Computed values

LAK on r2SCAN geometries gives a Zn atom (bonded to 4 O; 2.95 Å from the defect) at interstitial H (charge -1; as a hydroxyl; nearest metals In at 2.3 Å, Ga at 2.5 Å, In at 2.5 Å, Ga at 2.8 Å and Zn at 3.0 Å) in a-InGaZnO<sub>4</sub> obtained at a quenching rate of 3 K ps⁻¹ (remark: such values missed their lab check; a learned potential made the glass; metals trap two of the electrons, and in HSE06 such forms are almost never as stable as charge +1) a C_Q (e²qQ/h) of ⁶⁷Zn of 24.2 MHz. ωB97M-V//ωB97X-D3(BJ) predicts that the dissociation of gaseous Ti(OH)<sub>4</sub> into Ti(OH)<sub>3</sub> and OH (remark: not checked against measurements) has a BDE at 0 K of 4.35 eV. PBEsol (partly with r2SCAN force constants) + T-matrix and Boltzmann transport predicts that fluorine at an interstitial site (F<sub>i</sub>) in GaAs (charge -1, no free-carrier scattering, 1e20 defects/cm³) (remark: the same calculation in r2SCAN missed its lab check on dopants that give free carriers; the defect's scattering is probably a little low) has a mean phonon-defect scattering rate τ⁻¹ at 0.5 THz from the force-constant perturbation V<sub>K</sub> alone of 0.052 ns⁻¹, a mean phonon-defect scattering rate τ⁻¹ at 1 THz from the force-constant perturbation V<sub>K</sub> alone of 5.5 ns⁻¹, a mean phonon-defect scattering rate τ⁻¹ at 1.5 THz from the force-constant perturbation V<sub>K</sub> alone of 25 ns⁻¹, a mean phonon-defect scattering rate τ⁻¹ at 2 THz from the force-constant perturbation V<sub>K</sub> alone of 46 ns⁻¹, a mean phonon-defect scattering rate τ⁻¹ at 3 THz from the force-constant perturbation V<sub>K</sub> alone of 28 ns⁻¹ and a mean phonon-defect scattering rate τ⁻¹ at 4 THz from the force-constant perturbation V<sub>K</sub> alone of 9.8 ns⁻¹. HSE06 at r2SCAN's lattice predicts that N on Si's site next to interstitial O in diamond cubic Si (space group Fd-3m) (charge -1, C1 symmetry) has a mean bond length d_O–Si from the defect O to its 2 nearest Si atoms (64-atom host supercell, 1×1×1 k-mesh) of 1.625 Å and a mean bond length d_N–Si from the defect N to its 3 nearest Si atoms (64-atom host supercell, 1×1×1 k-mesh) of 1.806 Å. rev-vdW-DF2 gives Mo(CO)6 adsorbed on Si-terminated tetragonal MoSi2(112) precovered with 2.4 Cl per nm² (1.65 nm² cell) (remark: this method missed its lab check on clean surfaces; an adsorbed state may be short-lived; it binds differently on the clean surface) a shift in adsorption energy vs. the clean surface (positive if weaker) of 0.03 eV. transition-state theory on PBEsol with r2SCAN+rVV10's prefactor predicts that a single Ir adatom on one layer of pseudomorphic Ir on Ru(0001) (remark: not checked against measurements; the added element's arrangement is assumed) has an adatom hop rate per path along the easy diffusion direction at 25 °C of 850000 s⁻¹, an adatom hop rate per path along the easy diffusion direction at 100 °C of 1.7e+07 s⁻¹, an adatom hop rate per path along the easy diffusion direction at 250 °C of 5e+08 s⁻¹ and an adatom hop rate per path along the easy diffusion direction at 400 °C of 3.3e+09 s⁻¹. ωB97X-D3(BJ) predicts that the vapor-phase ligand metathesis of TaBr<sub>5</sub> with Al(CH<sub>3</sub>)<sub>2</sub>Cl giving TaBr<sub>4</sub>Cl and Al(CH<sub>3</sub>)<sub>2</sub>Br has a length of the newly formed Ta–Cl bond in the first product of 2.31 Å, a BO_Mayer(Ta–Cl) of the new bond in product 1 of 1.17, a partial atomic charge (Hirshfeld) on Ta in product 1 of 0.50 e, a distance between the newly bonded Al and Br atoms in the second product of 2.27 Å, an Al–Br Mayer bond order in the second product (new bond) of 1.12 and a Hirshfeld (stockholder) charge on the second product's Al atom of 0.55 e. r2SCAN+rVV10 predicts that the reaction Si-H + H2O → Si-OH + H2 of one molecule with one Si-H bond in silicon-rich amorphous SiN:H containing 13 at.% hydrogen (modeled as Si<sub>52</sub>N<sub>56</sub>H<sub>16</sub>) (at one 1.49 Å bond picked for a low transition state and for a low product, with the attacked Si bonded to 2 H and 2 N, and the leaving H to 1 Si, with the molecule beside it, before it reacts) (remark: the glass is a bond-switching model) has an interatomic distance from the attacked Si center to the leaving-group H of 1.47 Å, a distance from the molecule-derived O to the attacked Si site of 3.18 Å, a distance between the attacking molecule's oxygen and the transferring hydrogen of 0.97 Å and an internuclear distance r between the leaving and transferred H atoms of 3.37 Å. HISS predicts that a peroxide defect formed by hole self-trapping (charge state +2) in amorphous In-Ga-Zn-O (In:Ga:Zn = 1:1:2) (on atoms within a few Å of an O site at the top of the valence band, originally bonded to Ga at 1.84 Å, Zn at 1.91 Å, Zn at 1.97 Å, Fermi level at the conduction band minimum, against the perfect film) (remark: a learned potential made the glass; not checked against measurements, and a related check on crystals missed; one site in one model) has an E^f (q = +2) of 4.41 eV. optB88-vdW//rev-vdW-DF2 predicts that CCCC* → CCC* + C* on the Al-terminated θ-CuAl<sub>2</sub> (001) surface (remark: not checked against measurements; the surface itself rearranges) has a reaction energy E<sub>rxn</sub>, non-interacting separate adsorbates of 0.01 eV. DFT-r2SCAN gives the IDB* configuration of the (10-10) inversion domain boundary in CdSe (space group P6<sub>3</sub>mc) (after sliding sideways from the ideal structure) (remark: not checked against measurements) a planar fault energy of 93.6 mJ/m². r2SCAN+rVV10 gives a single Cu adatom on Mo(110) with 0.25 ML Sb substituted into the top layer (remark: a lower site may have been missed; the added element's arrangement is assumed) a shortest adatom–Mo bond length at the global-minimum site of 2.57 Å, a height above the topmost atom of the clean surface at the most stable adsorption site of 1.35 Å, a Bader charge at the most stable site of -0.23 e and a magnitude of the adatom's Hirshfeld magnetic moment (spin only) at the lowest-energy site of 0.00 μ_B.